First-principles data

- NiSi2 (Fm-3m), +1% biaxial strain in the (001) plane: MACE-MPA-0 (machine-learned potential) lowest optical phonon frequency at Γ (imaginary shown as negative) 255.3 cm⁻¹